Simulation summary

crystal	symmetry	case	theory	remark	energy of substitution [eV]
Ga2Al2N3P	P3m1	Se-on-P substitution, 1 in 4	DFT-LDA	doubtful: it includes the strain energy of another functional's geometry	0.4
ordered Ba1.5Sr0.5H3NSe6	P-6	S-on-Se substitution (2-fold site), 1 in 12	r²SCAN	-	-0.3
MoSeTe	P63mc	Bi substituting for Te, 1 in 8	DFT-LDA	doubtful: it includes the strain energy of another functional's geometry	1.3
WNbS2Se2	P3m1	Bi substituting for Nb, 1 in 4	PET-OMat-S (machine-learned potential)	doubtful: it includes the strain energy of another functional's geometry	4.7
ZrTi5	P-6m2	Ta-on-Zr substitution, 1 in 4	AM05	doubtful: it includes the strain energy of another functional's geometry	0.3
Zn6S2Se3Te	Pm	P substituting for Se (site 3 of 3), 1 in 6	r²SCAN	-	1.8
TiTaAl2	P2/m	Ge-on-Al substitution (next to 6 Al, 2 Ta and 4 Ti), 1 in 18	r²SCAN	-	-0.1
TlIn3N4	P3m1	Al substituting for In (site 2 of 3), 1 in 12	PET-OMat-S (machine-learned potential)	-	-2.4
ordered LiTa0.5Nb0.5O3	R3	Mo-on-Ta substitution, 1 in 4	WC	doubtful: it includes the strain energy of another functional's geometry	4.0
ordered Sb2Se1.5Te1.5	Pm	P-on-Te substitution (site 1 of 3), 1 in 12	PET-OMat-S+D3(BJ) (machine-learned potential)	-	0.8
CsRbO6Cl2	R3m	I substituting for Cl (site 2 of 2), 1 in 6	r²SCAN	doubtful: it includes the strain energy of another functional's geometry	-1.2
InGaMgO4	R3m	Cd-on-In substitution, 1 in 4	PET-OMat-S+D3(BJ) (machine-learned potential)	-	2.7
wurtzite ZnSe	P63mc	Sb substituting for Se, under +2% of biaxial strain in the (0001) plane, 1 in 18	GGA-PBE	-	2.4
WSiC2	R3m	B-on-C substitution (4-fold site), 1 in 14	r²SCAN	-	0.6
Ba3Al3SiGe2	R32	As-on-Si substitution, 1 in 4	GGA-PBE	-	-0.6
inverse spinel MgGa2O4	Imma	In substituting for Ga (6-fold site), 1 in 8	MACE-MPA-0 (machine-learned potential)	-	1.2